Formula & Case & Functional & Remark & Result \\
\hline
MgCp2 adsorbed on hydroxylated bixbyite Y2O3(111), with 3.1 bridging OH per nm² & associative (non-dissociative) adsorption at 0.52 nm⁻² & r2SCAN+rVV10 & partly dissociated, with a bond stretched by over 18% & adsorbate charge state from Bader charge analysis (net charge, electron gain negative) 0.00 e; adsorption-induced vacuum level shift 0.56 eV \\
reaction CoCp(CO)2(g) + 2 SiH3CH3(g) → CoSi2(s) + 7/2 C2H2(g) + 2 CO(g) + 5 H2(g) & - & optB88-vdW//rev-vdW-DF2 & this method missed its lab check, putting depositions too far uphill & electronic energy change of the reaction, ΔE 9.25 eV; free energy change of the reaction at 200 °C, 1 bar of each gas 3.66 eV; free energy change of the reaction at 300 °C, 1 bar of each gas 2.68 eV; free energy change of the reaction at 400 °C, 1 bar of each gas 1.68 eV \\
α-quartz silica & interstitial C (C$_\text{i}$), total magnetic moment 1 μB for q = -1 and 0 μB for q = -2 & DD-r2SCAN + one-dimensional multiphonon theory with HSE06 coupling & the repulsion is overstated; depends on where the coupling is taken; such values missed their lab check badly, and real capture can be far faster & electron capture cross-section σ$_{n}$ at 300 K via direct multiphonon emission, defect charge q = -1 before capture 1.3e-20 cm² \\
am-Al$_{2}$O$_{3}$ with a surface OH concentration of 7.2 per nm² & Cl atom (bonded to Si; accepting an H bond from O; one of 2 alike) of intact adsorbed Si(nPr)Cl3, surface concentration Γ = 0.90 nm⁻² & r2SCAN ΔSCF on r2SCAN+rVV10 geometries & not checked against measurements; one small patch, and a learned potential made the glass; the surface is metastable, as it has a lower form; at best metastable, as a reacted form is lower; a bond of the surface opens & core-level Cl 2p3/2 binding-energy shift (relative to Cl bonded to Si in gaseous Si(nPr)Cl3) -2.61 eV; initial-state part of the Cl 2p3/2 shift (relative to Cl bonded to Si in gaseous Si(nPr)Cl3) -1.28 eV; final-state (screening) part of the Cl 2p3/2 shift (relative to Cl bonded to Si in gaseous Si(nPr)Cl3) -1.33 eV \\
solid Ni(C12H28NP2Se2)2 (C12H28NP2Se2 has SMILES CC(C)P(=[Se])(N=P([Se-])(C(C)C)C(C)C)C(C)C) & P$\bar{1}$ molecular crystal with 2 formula units in the primitive unit cell & PBE0-D4//rev-vdW-DF2 & the same calculation in rev-vdW-DF2 missed its lab check on differences between like compounds & electronic sublimation energy (no vibrational corrections) 190.6 kJ mol⁻¹; sublimation enthalpy at 298 K, estimated as the static lattice energy magnitude minus 2RT 185.7 kJ mol⁻¹; D4 London dispersion contribution to the sublimation energy (no vibrations) 206.9 kJ mol⁻¹ \\
gaseous CHClI & name: chloroiodomethyl radical & ωB97X-D3(BJ) & - & Hirshfeld N$_{α}$ − N$_{β}$ for the Cl atom 0.17; Hirshfeld N$_{α}$ − N$_{β}$ for the I atom 0.14 \\
monoclinic (P21/c) HfO$_{2}$ supercell with 6.25 Al atoms per 100 cation sites and 1.56 compensating vacancies per 100 O sites, with the dopants filling consecutive cation planes stacked along [001] of the polar phase & fully relaxed Hf$_{30}$Al$_{2}$O$_{63}$ supercell & HSE06 on r2SCAN+rVV10 geometries & not checked against measurements & energy of the highest filled state with respect to the polar Pca2_1 phase's, with the anions as the alignment reference 0.07 eV; CBO with respect to the polar Pca21 phase, aligned at the anions -0.08 eV \\
surface reaction cyclo[C(CHC)CCHCHCH](ads) → cyclo[C(CHC)CCCHCH](ads) + H(ads) on Ru(0001) & - & harmonic transition-state theory on RPBE//rev-vdW-DF2 & - & log₁₀ of the forward rate constant k$_{f}$ (s⁻¹) at 200 °C 6.7; log₁₀ of the forward rate constant k$_{f}$ (s⁻¹) at 300 °C 7.8; log₁₀ of the forward rate constant k$_{f}$ (s⁻¹) at 400 °C 8.5; log10 of the backward rate constant in site⁻¹ s⁻¹ at 300 °C and unit coverages 7.9 \\